## SrV4O10 (P-1), Pd substituting for V (site 2 of 4), 1 in 8
HSE06 results
calculated energy gap between occupied and unoccupied states: 1.767 eV
net spin magnetization integrated over the cell: 3 μ_B
maximum local spin moment: 0.761 μ_B

## Ba2OHI (C2/m), (100) surface, 12.2 Å film
MACE-MPA-0 (machine-learned potential) results
specific surface energy: 0.30 J m-2